Within r2SCAN, the (110) face of In$_2$Mn$_2$O$_7$ (Fd$\bar{3}$m, #227) (on: anion) is found to have an adsorption energy of atomic hydrogen on a surface anion of -1.87 eV.